First-principles data

At the AM05 level, neutral O at an interstitial site (O_i) in PdPtGe [#129] (24-atom cell) shows a near-Fermi-level density of states (DOS, window half-width ≈ 0.4 eV) of 0.224 states/eV per atom. According to r2SCAN+SOC, Pt5Cu7 [P3m1] has a near-Fermi-level density of states (DOS, window half-width ≈ 0.4 eV) of 0.487 states/eV per atom. At the GAM level, Sc2LiAlGa [#26] (remark: doubtful: it relaxed to a cell whose proportions differ from the given one's by over 8%) shows a near-Fermi-level density of states (DOS, window half-width ≈ 0.4 eV) of 0.752 states/eV per atom and a mixing enthalpy with respect to P4/mbm Sc2LiGa2 and P4/mbm Sc2LiAl2 of 2.517 meV per atom. According to DFT-LDA, Ba2Nb5O9 [#123] has a near-Fermi-level density of states (DOS, window half-width ≈ 0.4 eV) of 0.204 states/eV per atom. At the HISS level, neutral B at an interstitial site (B_i) in Zr4Zn3Al [#123] (32-atom cell) shows a near-Fermi-level density of states (DOS, window half-width ≈ 0.4 eV) of 0.445 states/eV per atom. According to GGA-PBEsol, SnNb2MoS8 [#156] has a near-Fermi-level density of states (DOS, window half-width ≈ 0.4 eV) of 0.416 states/eV per atom and a largest local magnetic moment (spin contribution) of 0.000 μ_B. At the r2SCAN+rVV10 level, Br replacing S (Br_S) (site 2 of 5) in TaW3S5Te3 [#6] (1 in 10) shows a near-Fermi-level density of states (DOS, window half-width ≈ 0.4 eV) of 0.298 states/eV per atom. At the optB88-vdW level, TaNbW4 [#164] shows a near-Fermi-level density of states (DOS, window half-width ≈ 0.4 eV) of 0.492 states/eV per atom.